First-principles data

At the rev-vdW-DF2 level, the band of the antisymmetric C-H stretch of CH3 bonded to C (the highest in wavenumber of 3 such; one mode per cell) at the reacting site after the step ZnEt2 → ZnEt* + Et* on clean Mo(110) surface (1.1 nm² supercell) (remark: not checked against measurements; the product may have lower forms) shows an IR intensity per cell from the dynamic dipole normal to the surface of 0.0 km/mol. According to r2SCAN with half a core hole, an O atom (neighbours Ga at 1.80 Å (which has 4 O), Ga at 1.82 Å (4 O), Zn at 1.97 Å (5 O)) in amorphous Ga-Zn oxide (Ga:Zn = 5:1) (defect-free, quenched sample 7, 1 eV broadening, energy scale calibrated to ZnO's measured peak) (remark: not checked against measurements; a learned potential made the glass) has an O K-edge XAS peak cross-section (1st of 3 peaks) of 0.98 Mb, an O K-edge XAS intensity at the top of peak 2 of 3 (as a cross section) of 1.07 Mb and a σ_peak (O K-edge XAS, peak 3 of 3) of 0.68 Mb. At the r2SCAN-D4//ωB97X-D3(BJ) level, the gas-phase dissociation PtMe3(NH2) → PtMe3 + NH2 (remark: not checked against measurements) shows a bond cleavage energy at 0 K of 2.46 eV. According to r2SCAN on HSE06 geometries, P on Si's site next to a vacancy of C in 3C-SiC (F-43m) (3C polytype, charge +2, spin 1/2, about C3v symmetry, nucleus: C with 4 Si at 1.84 to 1.91 Å, 4.87 Å from the atom with the most spin, mean of 3 alike) (remark: in a test radical the isotropic part was over 25% off the all-electron value) has an isotropic ¹³C hyperfine coupling constant of 12.5 MHz and a ¹³C anisotropic hyperfine parameter b (A∥ = a + 2b) of 3.50 MHz. According to DD-r2SCAN, the (W_{Hf} + H_{i}) complex in HfZrO4 (Pc) (net spin moment: 2 μB for charge +1, 1 μB for charge 0, metastable defect configuration for charge 0) (remark: a lower electronic state was found; the host also self-traps holes; such values missed their lab check) has a PL FWHM (0 K, hole capture, initial charge 0) of 0.51 eV. According to ωB97M-V//ωB97X-D3(BJ), the gas-phase ligand exchange BH2Br + SiH4 → BH3 + SiH3Br (remark: not checked against measurements) has an enthalpy barrier at 298 K with respect to the free reactants on the singlet potential energy surface of 46.8 kJ/mol. According to HISS, F_O in a-InGaZnO4 (cooling rate 270 K/ps) (O site with d(O–Ga) = 1.80 Å and d(O–In) = 2.16, 2.17 Å in the defect-free cell) (remark: a learned potential made the glass; not checked against measurements; one site in one model; one of its charges may have a lower form; includes a lasting rearrangement of the glass) has an E_CBM - E(1+/1−) of -0.21 eV. At the r2SCAN meta-GGA level, an In atom (bonded to 6 O; 2.92 Å from the defect) at interstitial H (charge +1; as a hydroxyl; nearest metals Zn at 2.4 Å, Ga at 2.5 Å, Zn at 2.5 Å, In at 2.9 Å and In at 3.1 Å) in amorphous phase of In-Ga-Zn-O with 3:2:1 cation stoichiometry (remark: such values missed their lab check, which had only other elements; a learned potential made the glass) shows a quadrupole coupling constant C_Q of ¹¹⁵In of 172 MHz and a η_Q of 0.60.